First-principles data

| Formula | Space group | System | Theory | Remark | Result |
|---|---|---|---|---|---|
| AlH3(N(CH3)3)* decomposition to AlH3* and N(CH3)3* over Ru(0001) | - | - | r²SCAN+rVV10//rev-vdW-DF2 | this method puts whole depositions too far uphill | energy of reaction with all species adsorbed separately 0.62 eV |
| Ir(111)-mediated dissociation Si(CH3)(OC(CH3)(CHC(CH3)(O)))_ad → SiOC(CH3)(CHC(CH3)(O))_ad + CH3_ad | - | - | r²SCAN+rVV10//rev-vdW-DF2 | not checked against measurements | energy of reaction with all species adsorbed separately 0.69 eV |
| trigonal silica | P3121, no. 152 | α-quartz structure, in biaxial tension in (11-20), equal strains in the plane, free along its normal | DFT (r2SCAN) | past the first instability in r2SCAN | length of the most stretched Si–O bond at 26% biaxial strain 1.819 angstrom; length of the most stretched Si–O bond at 26.5% biaxial strain 1.866 angstrom |
| GaN (wurtzite), Zn content 25% and Nb content 12.5% of cation sites | - | stress-free, one quasi-random Ga30Zn12Nb6N48 cell | DFT (LDA) | not checked against measurements | c-axis longitudinal speed of sound under open-circuit conditions 7.14 km s⁻¹ |
| gaseous MnCl(CO)5⁺ | - | doublet, cation of: pentacarbonylchloromanganese | ωB97X-D3(BJ) | a ground state's spin is unsure | ZPE correction 1.173 eV |
| gas-phase reaction AlBr3(CO) → AlBr3 + CO | - | - | a collision-limit estimate on ωB97M(2)//PBE0-D3(BJ) | not checked against measurements; at the collision or kT/h limit | log10 of the upper limit to the high-pressure-limit rate constant (s⁻¹) at 300 °C 13.1; log10 of the upper limit to the high-pressure-limit rate constant (s⁻¹) at 400 °C 13.1 |
| bare Mo(110) | - | surface Mo atom (bonded to 10 Mo, and to Al of the adsorbate; 0.1 Å below the adsorbate-free surface's top heavy atom) beside intact adsorbed AlCl3, coverage 0.89 per nm² | r²SCAN ΔSCF on r²SCAN+rVV10 geometries | its lab check passed, but had no case like this; at best metastable, as a reacted form is lower | molybdenum 3d5/2 electron binding energy below the Fermi level after calibration against a single experimental peak 227.40 eV; ΔBE(Mo 3d5/2) vs. the substrate peak -0.49 eV; initial-state Mo 3d5/2 chemical shift referenced to the substrate signal -0.46 eV; Mo 3d5/2 core-level shift from the substrate line (final-state part only) -0.03 eV |
| amorphous HfO2 with 6.7 OH per nm² | - | reaction O-H* + Hf(MeCp)2Me(OMe) → O-Hf(MeCp)2Me* + MeOH (Hf(MeCp)2Me(OMe) = methoxo(methyl)bis(methylcyclopentadienyl)hafnium), 1.19 nm² cell, gas at 10 Pa | transition-state theory on rev-vdW-DF2//r²SCAN+rVV10 | not checked against measurements; one patch of a glass that a learned potential made | activation energy from the local Arrhenius slope for gaseous product desorption at 250 °C 0.47 eV; log10(k_des/s⁻¹) of the gaseous product at 250 °C 11.2 |
| reaction tmeda* → CH3N(CH2)CH2CH2N(CH3)CH3* + H* on Ni/Si-terminated NiSi(111) | - | tmeda: tetramethylethylenediamine | optB88-vdW//rev-vdW-DF2 | the same calculation in rev-vdW-DF2 missed its lab check | activation barrier relative to the adsorbed reactant 1.47 eV; ETS relative to the gas-phase reactant -0.31 eV |
| electron-induced dipolar dissociation (DD) of an isolated PdH molecule into Pd⁺ and H⁻ | - | - | ωB97M-V//ωB97X-D3(BJ) | not checked against measurements; includes a large, rough spin-orbit shift | thermochemical onset at 0 K 9.66 eV |
| amorphous In-Ga-Zn oxide (In:Ga:Zn = 4:1:1) | - | In atom (bonded to 5 O; 3.50 Å from the defect) at an O vacancy holding one H (charge +1; as H on metal; the missing O was bonded to 4 In; nearest metals In at 2.0 Å, In at 2.1 Å, In at 2.2 Å, In at 2.8 Å and In at 3.7 Å) | DFT (r2SCAN) | such values missed their lab check, which had only other elements; a learned potential made the glass | C_Q (e²qQ/h) of ¹¹⁵In 158 MHz; asymmetry parameter of the nuclear quadrupole interaction 0.71 |
| ZnO (wurtzite), Na content 16.7% and Al content 16.7% of cation sites | - | stress-free, one quasi-random Zn32Na8Al8O48 cell | DFT (r2SCAN) | not checked against measurements | ε⊥(0) relative to c at fixed strain 8.45; static k value along c at fixed strain 9.19 |
| orthorhombic SrPdIn | Pnma, no. 62 | r2SCAN structure, axes b < a < c | LAK | - | resistivity–mean free path product for transport along a, constant-λ approximation 25.5 ×10⁻¹⁶ Ω m²; resistivity–mean free path product for transport along b, constant-λ approximation 11.9 ×10⁻¹⁶ Ω m²; ρ₀λ product along c (constant mean free path approximation) 35.4 ×10⁻¹⁶ Ω m²; ρ·λ (constant-MFP model, with ρ taken as 3/Tr σ) 19.8 ×10⁻¹⁶ Ω m² |
| gas-phase reaction Rh(CH2CHCHCH2)Cp → Rh(CH2CHCHCH)Cp + H | - | - | ωB97M-V//PBE0-D3(BJ) | not checked against measurements | ΔrH(298 K) 400.8 kJ mol⁻¹ |
| amorphous Ga-Zn oxide (Ga:Zn = 1:1) | - | Ga atom (bonded to 4 O at 1.84 to 1.87 Å), defect-free, quenched sample 1 | r²SCAN with semicore states | such values missed their lab check; a learned potential made the glass | ⁷¹Ga quadrupolar coupling constant C_Q 14.0 MHz |
| CoSi2(110) slab with one Cu atom substituted at the Co site 1.9 Å below its Co/Si-terminated surface | - | - | rev-vdW-DF2 | - | Δz of Cu from the topmost clean-surface atoms (positive outward) -1.92 angstrom; deviation of the copper atom from the regular lattice position 0.01 angstrom; d_min(Cu–Si) 2.36 angstrom; atoms-in-molecules (AIM) charge of copper -0.72 e; maximum host-atom displacement 0.22 angstrom |
| SiCl3I on the silicon-terminated PtSi(011) surface, Miller index referred to axes b < a < c | - | - | r²SCAN+rVV10//rev-vdW-DF2 | the same calculation in rev-vdW-DF2 missed its lab check | binding energy to the surface (negative if bound) -0.54 eV; formation energy relative to HCl(g), SiH4(g), HI(g) and H2(g) -3.68 eV |
| cubic silver | Fm-3m, no. 225 | [1-10] step on the (110) surface, unreconstructed, one layer high, from the vicinal (7 7 -1) surface with terraces 14.2 Å wide | LDA on rescaled PBEsol geometries | rough, as it depends on the slab's thickness; such dipoles came out smaller than the few measured ones | step-induced dipole moment μ per edge repeat (μ > 0 lowers the work function) 0.005 D |
| W_2 on TiN(111) whose next N layer is fully replaced by F | - | - | r²SCAN+rVV10 | an idealized termination; this method missed its lab check; reactions weren't searched for, so a lower one may exist | energy of the surface-bond-breaking configuration relative to the lowest-energy intact configuration -4.04 eV |
| W(110) (bare) against a-Si3N4 terminated by NH2 at 4.3 per nm² and NH at 4.3 per nm² | - | initial uptake of dichlorobis(cyclopentadienyl)hafnium after the inhibitor aniline (100 Pa; a layer with a one-molecule gap in each cell wherever it stays), precursor at 10 Pa | transition-state theory on r²SCAN+rVV10 (no better than guessing on published processes) | this method missed its lab check on sticking probabilities; first steps on ideal surfaces, not a film's selectivity; one patch of a glass that a learned potential made; the limits are for a further step that takes 1 s or no time; the reference surface relaxed to a lower form; the slab has a lower form; this approach missed its lab check on selectivity; uptake on W(110) may be too high | lower limit of log10 of the uptake-rate ratio W(110)/Si3N4 at 350 °C 4.5; upper bound of log_10(r_W(110)/r_Si3N4), r = uptake rate, at 350 °C 6.7 |
| the gas-phase addition MoOF4 + H2 → MoH(OH)F4 | - | - | ωB97X-D3(BJ) | - | Hirshfeld atomic charge on molybdenum in reactant 1 1.13 e; length of the reacting H–H bond in the second reactant 0.76 angstrom; Mayer bond order of the reacting H–H bond in the second reactant 1.00 |
| gas-phase dissociative ionization e⁻ + MoCl5(OMe2) → MoCl5 + Me2O⁺ + 2 e⁻ | - | - | r²SCAN-D4//ωB97X-D3(BJ) | not checked against measurements | thermochemical onset at 0 K 10.10 eV |
| O-deficient site (V_O) with 2 F added, close to the a-Al2O3/a-InGaZn4O7 interface | - | 6.4 Å into the amorphous InGaZn4O7 from interface 1 | hybrid DFT (HSE06) | one site in one model; a lower structure may be missing; not checked against measurements | interstitial-F binding energy (positive if bound) relative to 2 separate F_i 7.0 Å into amorphous InGaZn4O7, Fermi energy at the a-InGaZn4O7 VBM -3.68 eV; F binding energy, positive when bound, referenced to 2 separate F_i 7.0 Å into a-InGaZn4O7, EF at mid-gap of a-InGaZn4O7 1.27 eV |
| addition reaction WO2Cl2 + N2H4 → WO(NH2NH)(OH)Cl2 in the gas phase | - | - | ωB97M-V//ωB97X-D3(BJ) | not checked against measurements | ΔrH(298 K) -64.3 kJ mol⁻¹; ΔGr at 1 bar and 100 °C 0.9 kJ mol⁻¹; ΔGr at 1 bar and 200 °C 18.2 kJ mol⁻¹; ΔGr at 1 bar and 300 °C 35.2 kJ mol⁻¹; ΔGr at 1 bar and 400 °C 51.8 kJ mol⁻¹ |
| gas-phase reaction TiCl4 → TiCl3 + Cl | - | - | CCSD(T)//PBE0-D3(BJ) | - | DH_298 (bond dissociation enthalpy) 374.2 kJ mol⁻¹ |
| reaction cyclo[CH2CHCHCHCHCH]* → C6H6* + H* on Si-terminated C49-TiSi2(021) (axes a < c < b) | - | - | RPBE//rev-vdW-DF2 | not checked against measurements; the surface itself rearranges | energy of reaction with all species adsorbed separately -0.94 eV |
| organosilicate glass (SiCOH) with CH2 as a quarter of its bridges (modelled as Si32C16O48H32) | - | one triplet O2 molecule, at one cell's lowest site, centred 2.33 Å from the nearest atom of the undisturbed glass, closest contact O to H 2.52 Å | r²SCAN+rVV10 | not checked against measurements; the glass is a bond-switching model; the search can miss sites where the gas takes an electron or reacts | energy of solution from the gas phase (negative if energetically favourable) -0.26 eV; vibrational zero-point contribution to the solution energy E_sol 0.02 eV |
| gaseous RhMe(CO)4 | - | name: tetracarbonyl(methyl)rhodium | binary-encounter-Bethe (BEB) theory on Hartree-Fock orbitals with an ωB97M-V threshold | not checked against measurements; Hartree-Fock's electronic state may differ from DFT's | peak value of the total electron ionisation cross-section Q_ion 18.1 Å²; energy of the electron-impact ionisation cross-section maximum 90 eV |
| β-silicon nitride | - | C interstitial, charge 0, spin 1, about Cs symmetry, nucleus: Si with 3 N at 1.71 to 1.74 Å and 1 C at 1.86 Å, 2.35 Å from the atom with the most spin | r²SCAN on HSE06 geometries | the isotropic part lacks core polarization | ²⁹Si isotropic hf coupling (Axx + Ayy + Azz)/3 -44.2 MHz; anisotropic part b of the silicon-29 hyperfine interaction (where A∥ = a + 2b) -3.80 MHz |
| amorphous mixed oxide of indium, gallium and zinc in the atomic proportions 4:2:3 | - | In atom (bonded to 6 O at 2.09 to 2.25 Å) (the higher in coupling of 2 such), defect-free, quenched sample 2 | LAK on r²SCAN geometries | such values missed their lab check, which had only other elements; a learned potential made the glass; the sign means little, as η is near 1 | C_Q (e²qQ/h) of ¹¹⁵In 198 MHz |
| Si(001)-(2×1) with all other surface sites capped by H | - | reaction SbH3(g) → SbH2* + H* (dissociative adsorption) at the two atoms of one dimer (bare Si and bare Si), 2.36 nm² cell | RPBE//r²SCAN+rVV10 | r2SCAN+rVV10 missed its lab check on barriers | transition-state energy relative to the adsorbed state 0.43 eV; saddle-point energy relative to the separated reactants 0.17 eV; reverse barrier 2.30 eV |
| tetragonal zirconium trialuminide | - | - | rev-vdW-DF2 | - | energy difference E(Pm-3m) − E(this phase) 0.027 eV/atom |